Computed values

* Si₂Ge≡Ge• centre near the SiO2/relaxed Si0.5Ge0.5(001) interface, 1.4 Å into the Si0.5Ge0.5 from interface 1, total charge 0, reaction: Ge-H → bare Ge + H in a nearby bond: HISS (remark: one path at one site in one model; the same calculation in HSE06 missed its lab check) energy barrier from the initial state to the transition state 2.49 eV, ETS − EFS 0.68 eV, reaction energy, ΔE 1.80 eV
* threefold-coordinated Si atom bonded to two Ge and one Si close to the interface between a HfO2/SiO2 bilayer and Si0.75Ge0.25(001) epitaxially strained to Si, 0.6 Å into the Si0.75Ge0.25 from interface 4, the lower (001) face of Si0.75Ge0.25 against SiO2, total charge 0, reaction: Si• + HF → Si-F + H: r²SCAN+rVV10 (remark: one path at one site in one model; a route with other bond changes is lower; the released atom ends up bonded, not free; not checked against measurements) energy barrier from the initial state to the transition state 1.56 eV, ETS − EFS 1.66 eV
* missing O atom near the interface of amorphous SiO2 with amorphous InGaZnO4, 1.3 Å into the amorphous InGaZnO4 from interface 1, total charge +1, reaction: H in the O vacancy → the vacancy + H on a nearby anion: r²SCAN (remark: one path at one site in one model; not checked against measurements) energy barrier from the initial state to the transition state 1.40 eV
* regular Hf–O bond near the interface between amorphous In3GaZn2O8 and amorphous HfO2 on top of it, 0.8 Å into the amorphous HfO2 from interface 1, total charge 0, reaction: Hf-O + H2 → Hf-H + H-O: RPBE (remark: one path at one site in one model; not checked against measurements) energy barrier from the initial state to the transition state 0.61 eV, ETS − EFS 0.53 eV, reaction energy, ΔE 0.08 eV
* Si₂Ge≡Ge• centre near the SiO2/relaxed Si0.25Ge0.75(001) interface, 0.9 Å into the Si0.25Ge0.75 from interface 1, total charge 0, reaction: Ge• + H2 → Ge-H + H: r²SCAN (remark: one path at one site in one model; the released atom ends up bonded, not free; the same calculation in HSE06 missed its lab check) energy barrier from the initial state to the transition state 0.65 eV
* regular Hf-O bond near the interface of HfO2/nitrided SiO2 on Si(001), 1.1 Å into the amorphous SiO2 from interface 2, the first interface of SiO2 with HfO2, total charge 0, reaction: Hf-O + H2 → Hf-H + H-O: HISS (remark: one path at one site in one model; the bonds that change differ from those named; an end point may not be fully relaxed; not checked against measurements) energy barrier from the initial state to the transition state 2.43 eV, ETS − EFS 0.85 eV, reaction energy, ΔE 1.58 eV
* Si dangling bond back-bonded to three C atoms near the SiO2/4H-SiC(11-20) interface, 0.8 Å into the 4H-SiC from interface 1, total charge 0, reaction: Si• + H2 → Si-H + H: r²SCAN (remark: one path at one site in one model; the same calculation in HSE06 missed its lab check) energy barrier from the initial state to the transition state 0.67 eV
* V_O centre in the near-interface region of Al2O3 on cation-terminated In0.5Ga0.5As(001), 2.0 Å into the amorphous Al2O3 from interface 1, the upper cation-terminated (001) face of In0.5Ga0.5As against Al2O3, total charge +1, reaction: H in the O vacancy → the vacancy + H on a nearby anion: HISS (remark: one path at one site in one model; the reactants have a lower arrangement; not checked against measurements) energy barrier from the initial state to the transition state 0.72 eV
* SiO2/Si(001), Si dangling bond (backed by three Si, a model of the Pb1 centre) near the interface, 0.6 Å into the Si from interface 2, total charge 0, reaction: Si-H → bare Si + H in a nearby bond: r²SCAN (remark: one path at one site in one model; the same calculation in HSE06 missed its lab check) energy barrier from the initial state to the transition state 2.53 eV, ETS − EFS 0.65 eV, reaction energy, ΔE 1.88 eV
* SiO2 on Si0.75Ge0.25(001) strained to the silicon lattice, Si dangling bond (backed by two Si and one Ge, a model of the Pb1 centre) near the interface, 1.0 Å into the Si0.75Ge0.25 from interface 1, total charge 0, reaction: Si• + H2O → Si-OH + H: RPBE (remark: one path at one site in one model; the released atom ends up bonded, not free; an end point may not be fully relaxed; not checked against measurements) energy barrier from the initial state to the transition state 1.97 eV, ETS − EFS 1.74 eV, reaction energy, ΔE 0.23 eV
* regular Si-N bond near the interface of Si3N4 on the polar faces of GaN, 1.1 Å into the amorphous Si3N4 from interface 2, the N face, (000-1), of GaN against Si3N4, total charge 0, reaction: Si-N + HF → Si-F + H-N: r²SCAN+rVV10 (remark: one path at one site in one model; the bonds that change differ from those named; may include a change elsewhere in the stack; not checked against measurements) energy barrier from the initial state to the transition state 2.93 eV, ETS − EFS 3.20 eV, reaction energy, ΔE -0.27 eV
* missing O atom near the interface of amorphous Al2O3 with amorphous In3GaZn2O8, 2.2 Å into the amorphous Al2O3 from interface 1, total charge +1, reaction: H in the O vacancy → the vacancy + H on a nearby anion: HISS (remark: one path at one site in one model; an end point may not be fully relaxed; more than one step, with one saddle converged; the path dips below its start; the reactants have a lower arrangement; not checked against measurements) energy barrier from the initial state to the transition state 3.25 eV
* N DB with two Si back bonds near the Si3N4/Al0.25Ga0.75N interfaces on the polar faces, 3.3 Å into the amorphous Si3N4 from interface 2, the N face, (000-1), of Al0.25Ga0.75N against Si3N4, total charge 0, reaction: N• + H2 → N-H + H: r²SCAN+rVV10 (remark: one path at one site in one model; the released atom ends up bonded, not free; more than one step, with one saddle converged; the reactants have a lower arrangement; not checked against measurements) energy barrier from the initial state to the transition state 0.39 eV
* •N≡Ga3 center near the SiO2 interface with polar Al0.25Ga0.75N surfaces, 0.9 Å into the Al0.25Ga0.75N from interface 2, the N face, (000-1), of Al0.25Ga0.75N against SiO2, total charge +1, reaction: N-H + H on an anion → bare N + H2: HSE06 (remark: one path at one site in one model; a lower spin state wasn't relaxed; not checked against measurements) energy barrier from the initial state to the transition state 6.20 eV
* single O vacancy near where noncrystalline Al2O3 meets the (001) face of SnO, 2.7 Å into the SnO from interface 1, total charge +1, reaction: H in the O vacancy → the vacancy + H on a nearby anion: HSE06+D3(BJ) (remark: one path at one site in one model; not checked against measurements) energy barrier from the initial state to the transition state 1.60 eV, ETS − EFS 0.59 eV, reaction energy, ΔE 1.01 eV
* vacant O site near the junction of Si4O5N2 with the (001) surface of Si, 0.8 Å into the amorphous Si4O5N2 from interface 1, total charge 0, reaction: among the atoms of Si-Si + H2, a step that breaks H-H and forms Si-H and Si-H: r²SCAN (remark: one path at one site in one model; a more direct path may be much lower; not checked against measurements) energy barrier from the initial state to the transition state 0.69 eV, ETS − EFS 2.77 eV
* a regular Si-O bond near the interface of amorphous ZrO2 on amorphous SiO2, 1.4 Å into the amorphous SiO2 from interface 1, total charge 0, reaction: Si-O + H2 → Si-H + H-O: r²SCAN (remark: one path at one site in one model; not checked against measurements) energy barrier from the initial state to the transition state 3.98 eV
* vacant O site near the junction of GeO2 with the (001) surface of Ge, 2.1 Å into the amorphous GeO2 from interface 1, total charge 0, reaction: Ge-Ge + H2 → Ge-H + H-Ge: RPBE (remark: one path at one site in one model; may include a change elsewhere in the stack; not checked against measurements) energy barrier from the initial state to the transition state 2.43 eV, ETS − EFS 1.92 eV, reaction energy, ΔE 0.51 eV
* non-defect O atom near the interface of a-InGa3Zn2O8 with an a-HfO2 overlayer, 0.7 Å into the amorphous InGa3Zn2O8 from interface 2, total charge +1, reaction: O-H → H on another O, sought towards the channel's middle: HISS (remark: one path at one site in one model; an end point may not be fully relaxed; may include a change elsewhere in the stack; not checked against measurements) energy barrier from the initial state to the transition state 0.15 eV
* missing O atom near the interface of amorphous La2O3 with amorphous HfO2, 0.5 Å into the amorphous La2O3 from interface 1, total charge +1, reaction: H in the O vacancy → the vacancy + H on a nearby anion: HISS (remark: one path at one site in one model; not checked against measurements) energy barrier from the initial state to the transition state 3.30 eV, ETS − EFS 0.57 eV, reaction energy, ΔE 2.73 eV
* non-defect O atom near the interface of a-InGa3Zn2O8 with an a-Al2O3 overlayer, 6.3 Å into the amorphous InGa3Zn2O8 from interface 1, total charge +1, reaction: O-H → H on another O, sought towards the channel's middle: HISS (remark: one path at one site in one model; not checked against measurements) energy barrier from the initial state to the transition state 0.83 eV, ETS − EFS 0.72 eV, reaction energy, ΔE 0.11 eV
* regular Al–O bond near the interface between amorphous InGaZn4O7 and amorphous Al2O3 on top of it, 2.9 Å into the amorphous Al2O3 from interface 1, total charge 0, reaction: Al-O + H2O → Al-OH + H-O: r²SCAN+rVV10 (remark: one path at one site in one model; the bonds that change differ from those named; more than one step, with one saddle converged; not checked against measurements) energy barrier from the initial state to the transition state 1.20 eV, ETS − EFS 0.76 eV
* an O vacancy near the interface of amorphous HfO2 on amorphous In2O3, 6.5 Å into the amorphous In2O3 from interface 2, total charge +1, reaction: H in the O vacancy → the vacancy + H on a nearby anion: HSE06 (remark: one path at one site in one model; not checked against measurements) energy barrier from the initial state to the transition state 1.32 eV, ETS − EFS 2.16 eV, reaction energy, ΔE -0.84 eV
* Al2O3/GaN(0001) interface with a nearby oxygen vacancy, 2.7 Å into the amorphous Al2O3 from interface 1, the Ga face, (0001), of GaN against Al2O3, total charge +1, reaction: H in the O vacancy → the vacancy + H on a nearby anion: HSE06 (remark: one path at one site in one model; not checked against measurements) energy barrier from the initial state to the transition state 2.10 eV, ETS − EFS 0.64 eV, reaction energy, ΔE 1.47 eV